With r2SCAN, we obtain for Fe8Rh3Al (Pm) an E_form of -0.3 eV atom⁻¹.